DFT (PBE) gives Ti5Se4 [I4/m] (+1.5% biaxial strain in the (001) plane) a V/N of 19 A^3/atom.
DFT (PBE) predicts that 6H-SiC (under uniaxial strain of -0.5% in the [112̄0] direction) has a mh* (harmonic average over directions) of 0.618 m0, an E(ε) − E(0) of 0.386 meV atom⁻¹ and a uniaxial stress σ (positive in tension) of -2.308 GPa. As measured, SiC (6H, P63mc) has a hole mass of 1 m_e (p-type, Hall measurements).
PET-OMat-S (machine-learned potential) predicts that AgCuCl₂ [P3m1] (+1.2% isotropic strain within the (0001) plane) has a V/N of 23 A^3/atom.
DFT (PBEsol) predicts that InNbC2 [P3m1] (P3m1 order with 38% unlike pairs) has a ρ_calc of 6.355 g/cm³, a mean nearest-neighbour (NN) spacing of 2.064 Å, a lattice parameter along the a axis of 3.559 Å and a unit cell dimension c of 22.08 Å.
DFT-LDA gives Ga2AlPAs2 [P3m1] a theoretical minimum direct band gap of 1.046 eV.
DFT (PBE) predicts that InGa2PSb2 [Imm2] has a theoretical band gap Eg of 0.0 eV.
LAK gives CoPd [P6̄m2] (lattice fixed to that of CoCu) a net spin moment of 1.1 μB/atom. When unstrained CoPd (Fm-3m) is measured, the saturation moment per atom is 1.16 μB (extrapolated to 0 K and infinite field, magnetic induction).
WC predicts that InNaO [P4/mmm] (+2.25% isotropic strain within the (110) plane) has a theoretical band gap Eg of 0.0 eV.
rev-vdW-DF2 predicts that InB₃N₄ [C2/m] has a theoretical band gap Eg of 0.2 eV.
DFT (PBEsol) gives wurtzite MgTe (-4.5% isotropic strain within the (0001) plane) a theoretical band gap Eg of 2.2 eV. As measured, unstrained MgTe (β, wurtzite, P63mc) has a band gap of 3.49 eV (direct).
MACE-MPA-0 (machine-learned potential) predicts that PtMn3 [Pm-3m] (on the lattice of PtNi3) has a bulk modulus K of 168 GPa.
DFT (PBEsol) predicts that Cs₂LuAgI₆ [Fm3̄m] has a lattice parameter along the a axis of 11.80 Å, a ρ_calc of 5.293 g/cm³, a mean nearest-neighbour (NN) spacing of 3.189 Å, a shortest Lu–neighbor distance in the first coordination shell of 2.940 Å and a longest center-to-vertex distance in the Lu coordination polyhedron of 2.940 Å.
DFT (PBEsol) gives ZrTaWN₃ [P3m1] a DOS near EF (about ±0.2 eV) of 0.434 states/eV per atom.
DFT (PBEsol) gives InGa₃As₂Sb₂ [Pm] (-2% isotropic strain within the (001) plane) an E(ε) − E(0) of 8.226 meV atom⁻¹ and a mean in-plane stress σ∥ (positive = tensile) of -2.428 GPa.
DFT (PBE) predicts that Sc₂Mn₂N₃Cl₃ [P6̄m2] has a lattice parameter along the a axis of 3.580 Å, a unit cell dimension c of 14.64 Å, a ρ_calc of 3.557 g/cm³ and a mean nearest-neighbour (NN) spacing of 2.200 Å.
rev-vdW-DF2 predicts that Ge₂SbAlTe₅ [P3m1] has a V/N of 28 A^3/atom.
r2SCAN+D3(BJ)-ATM predicts that niningerite (MgS) (5 GPa) has a static k value of 12. Experimentally, MgS (rock salt, Fm-3m) at ambient pressure has a static permittivity of 11.
DFT (PBE) gives Ba₂SrTi₃O₉ [P3m1] a CBM effective mass of 1.33 m0.
DFT (PBE) predicts that CrFeRh₄Ge₂ [R3̄m] has a net spin moment of 1.0 μB/atom.
AM05 gives LuYAl2O6 [Imm2] a CBM effective mass of 0.78 m0.
HSE06@PBE gives a two-dimensional structure of In₃GaSe₃S an ionization potential (IP) of 6.5 eV.
DFT (PBEsol) predicts that HfTaN [Pm] has a V/N of 14 A^3/atom.
PET-OMat-S (machine-learned potential) predicts that Fe₄CoPt₂Ni [Cm] ((001) plane strained biaxially by -2.25%, remaining dimensions unchanged) has an E(ε) − E(0) of 11.09 meV atom⁻¹ and a mean in-plane stress σ∥ (positive = tensile) of -3.550 GPa.
DFT (PBE) predicts that Co₂PdPtCu₄ [P4mm] (5 GPa) has a net spin moment of 0.5 μB/atom.
PBE+D3(BJ) gives InGaAl₂Sb₄ [Cm] (remark: doubtful: it includes the strain energy of another functional's geometry) a ΔHf of -0.1 eV/atom.
DFT (r2SCAN) predicts that Si₃C₂Ge [Imm2] (-1.5% isotropic strain within the (001) plane) has a DOS near EF (about ±0.2 eV) of 0.123 states/eV per atom.
MACE-MPA-0 (machine-learned potential) predicts that Li₆MgO₄ [P6₃mc] (remark: without LO-TO splitting) has an ω_max(Γ) of 678 1/cm.
DFT (PBEsol) gives MgCd3S2Se2 [Cm] (-3% biaxial strain in the (001) plane) a lattice parameter along the a axis of 13.48 Å, a b lattice parameter of 4.061 Å, a unit cell dimension c of 7.456 Å, a ρ_calc of 4.792 g/cm³, a mean nearest-neighbour (NN) spacing of 2.511 Å and a shortest S–neighbor distance in the first coordination shell of 2.464 Å.
DFT (PBEsol) predicts that NaCr₂O₄ [Imma] (remark: not the ground state) has a V/N of 11 A^3/atom.
PW91 gives LuNi₂B₂C [I4/mmm] a theoretical band gap Eg of 0.0 eV. Measurements on it find a band gap of 0 eV (a metal, no gap).
PW91 predicts that a sheet of InBCO has a lowest zone-center optical phonon frequency (negative if imaginary) of 82.98 1/cm.
r2SCAN+rVV10 predicts that YSc₄InN₆ [Cm] has a mh* (harmonic average over directions) of 0.426 m0.